Calculated properties

Formula & Space group & Functional & Result \\
\hline
orthorhombic Au4 Ca4 Sr3 & Immm, orthorhombic & DFT-r2SCAN & imaginary part of the interband dielectric function at 0.5 eV 36; imaginary part of the interband dielectric function at 0.75 eV 37; imaginary part of the interband dielectric function at 1 eV 27; imaginary part of the interband dielectric function at 1.25 eV 24; imaginary part of the interband dielectric function at 1.5 eV 21; imaginary part of the interband dielectric function at 2 eV 9.3 \\
trigonal Al1 Pt3 Zn2 & P-3m1, trigonal & DFT-r2SCAN & absorption cross section per unit volume of a small sphere in water from 400 to 700 nm 28 μm²/μm³; absorption cross section per unit volume of a small sphere in water from 700 to 1350 nm 3.8 μm²/μm³ \\
rhombohedral Al3 Au1 Sc2 & R-3m, rhombohedral & DFT-r2SCAN & normalized volume derivative of the magnetic moment, (V/M)(dM/dV) 0.53; K 107 GPa \\
tetragonal Mo2 Nb1 Ti1 & P4/mmm, tetragonal & DFT-r2SCAN & absorption cross section per unit volume of a small sphere in water from 400 to 700 nm 12 μm²/μm³; absorption cross section per unit volume of a small sphere in water from 700 to 1350 nm 3.9 μm²/μm³ \\
Pt3CuSn & C2/c & DFT-r2SCAN & Fermi-level density of states g(EF) in the presence of SOC 0.38 per eV per atom \\
orthorhombic Ge1 Mg2 Ni2 & Immm, orthorhombic & DFT-r2SCAN & incompressibility 98 GPa \\
triclinic C9H6N2OS2 & P-1, triclinic & r²SCAN+rVV10 & O-site Vzz -14.7 ×10²¹ V/m²; ηQ(O) 0.14; magnitude of e²qQ/h at the O site 9.11 MHz; highest O NQR frequency 2.72 MHz \\
LaSc2Ga6 & P6/mmm & DFT-r2SCAN & wavelength of the reflectance dip 440 nm; dip reflectance 44 % \\
orthorhombic Si3 Sr2 Zn2 & Cmcm, orthorhombic & DFT-r2SCAN & computed band-gap energy 0.00 eV \\
rhombohedral Br6 Ce1 Li2 Rb1 & R-3, rhombohedral & r²SCAN+U & Rb 4p PDOS per atom integrated over occupied states 6.0; occupied Rb 4p band center relative to the valence band maximum -10.53 eV; Ce 5d PDOS per atom integrated over occupied states 1.6; Ce 4f PDOS per atom integrated over occupied states 1.2; occupied Ce 4f band center relative to the valence band maximum -0.17 eV; Br 4p PDOS per atom integrated over occupied states 5.5 \\
rhombohedral Pd2 Rh3 & R-3m, rhombohedral & DFT-r2SCAN & imaginary part of the interband dielectric function at 0.5 eV 255; imaginary part of the interband dielectric function at 0.75 eV 127; imaginary part of the interband dielectric function at 1 eV 62; imaginary part of the interband dielectric function at 1.25 eV 46; imaginary part of the interband dielectric function at 1.5 eV 39; imaginary part of the interband dielectric function at 2 eV 24 \\
C15H13ClN4O4 & P-1 & r²SCAN+rVV10 & electron m* at 7° relative to [11−1] 3.1 m_e; electron m* at 15° relative to [1−1−1] 14 m_e; electron m* at 8° relative to [101] 22 m_e \\
Sr3Al4O9 & P-1 & r²SCAN shifted to the HSE06 gap & n (λ = 589 nm, E at 30° to c) 1.66; refractive index n at 43° from [010] (λ = 589 nm) 1.67; refractive index at 589 nm in a direction 40° from the a axis 1.67 \\
orthorhombic In3 Ti5 & Cmmm, orthorhombic & DFT-r2SCAN & cell volume per atom 18.9 Å^3/atom \\
hexagonal Al3 Au2 Hf3 Ir1 & P-62m, hexagonal & DFT-r2SCAN & cell volume per atom 17.8 Å^3/atom \\
CrMnCoGa & F-43m & DFT-r2SCAN & modulus of rigidity 73.7 GPa; Young's modulus 185 GPa; lateral contraction ratio ν 0.25; calculated density 7.61 g/cm^3; K 124 GPa; universal anisotropy 2.0 \\
rhombohedral Ba3 In1 Pt8 & R3m, rhombohedral & DFT-r2SCAN & unscreened Drude plasma energy 3.16 eV; minimum Drude plasma frequency over polarization directions 3.06 eV; position of the lowest plasmon resonance 11.70 eV; solar absorptance αs (opaque) 46 %; luminous transmittance T_lum for a 10 nm thin film 20 %; hyperbolic spectral bandwidth Δ(ħω) 0.00 eV \\
tetragonal Ag1 Au1 Sn2 Sr1 & I-4m2, tetragonal & DFT-r2SCAN & color coordinate L* 74; a* (CIELAB colour) -2; CIE b* -7; C* (CIELAB color) 7 \\
tetragonal Ga1 Mg2 Rh4 Si1 & P4/mmm, tetragonal & DFT-r2SCAN & average interband ε₂ between 800 and 2500 nm 20 \\
monoclinic As3 Ca2 Zn2 & C2/m, monoclinic & DFT-r2SCAN & C46 -5.9 GPa \\
tetragonal Ga1 Ir2 Mg1 & P4/mmm, tetragonal & DFT-r2SCAN & wavelength of the reflectance dip 670 nm; dip reflectance 40 % \\
Cs2BaTa2O7 & I4/mmm & DFT-r2SCAN & convex hull distance ΔE_hull 0.0 meV atom⁻¹; E_coh per atom 6.21 eV/atom; calculated density 7.34 g/cm^3; heat of formation with spin-orbit effects included -2.945 eV/atom \\
monoclinic Cl6 Rb3 V1 & C2/c, monoclinic & r²SCAN+U+rVV10 & incompressibility 22 GPa \\
monoclinic In1 Sb2 Se1 & P2_1/m, monoclinic & DFT-HSE06 & computed band-gap energy 0.00 eV \\
orthorhombic Ni1 P2 V3 & Pmc2_1, orthorhombic & DFT-r2SCAN & mean Bader atomic volume of vanadium 9.9 Å^3; mean Bader atomic volume of nickel 11.1 Å^3; mean Bader atomic volume of phosphorus 16.1 Å^3 \\
HfZrB4 & P6/mmm & DFT-r2SCAN & absorption cross section per unit volume of a small sphere in water from 400 to 700 nm 14 μm²/μm³; absorption cross section per unit volume of a small sphere in water from 700 to 1350 nm 4.8 μm²/μm³ \\
monoclinic Nb1 Ni1 O4 & P2/c, monoclinic & r²SCAN+U & DOS effective mass md* of the conduction band 1.7 m_e; conduction band effective density of states Nc at 300 K 5.3e+19 per cm³; spacing of the two lowest conduction bands in the spin channel of the CBM 0.38 eV; ΔE from CBM to opposite-spin CBM 1.80 eV; hole effective mass 2.5 m_e; mdh* 2.5 m_e \\
hexagonal Ca1 Mg3 & P6_3/mmc, hexagonal & DFT-r2SCAN & modulus of rigidity 11.6 GPa; Young's modulus 30.9 GPa; lateral contraction ratio ν 0.34; calculated density 1.75 g/cm^3; K 31.3 GPa; universal anisotropy 4.4 \\
Sr5Bi3 & P63/mcm & r²SCAN+rVV10 & degree of spin polarization of the current -41 % \\
monoclinic Ba3 O20 Si4 Te1 Zn6 & C2/m, monoclinic & DFT-r2SCAN & average electron effective mass 0.46 m_e \\
monoclinic Ga2 Mg1 Pd4 & Cc, monoclinic & DFT-r2SCAN & resistivity–mean free path product along the worst axis 22.3 ×10⁻¹⁶ Ω m² \\
orthorhombic Mg1 Ta1 Zr1 & Cmme, orthorhombic & DFT-r2SCAN & absorption cross section per unit volume of a small sphere in water from 400 to 700 nm 16 μm²/μm³; absorption cross section per unit volume of a small sphere in water from 700 to 1350 nm 4.1 μm²/μm³ \\